When BaLaO in P4/nmm is calculated with r2SCAN meta-GGA (remark: without LO-TO splitting), the highest optical phonon frequency at Γ is 369 cm-1.
When cubic Mg2YAg in F-43m, #216 is calculated with SevenNet-l3i5 (machine-learned potential) (remark: without LO-TO splitting), the highest optical phonon frequency at Γ is 208 cm-1.
We ran GFN1-xTB (tight binding) on orthorhombic SnGe5 in Imm2, #44 (+4.5% biaxial strain parallel to (010), zero out-of-plane strain) (remark: without LO-TO splitting) and found that its highest optical phonon frequency at Γ is 209 cm-1.
When Sc2PBi in P63/mmc (at 2 GPa) is calculated with HSE06 hybrid DFT (remark: without LO-TO splitting), the highest optical phonon frequency at Γ is 302 cm-1.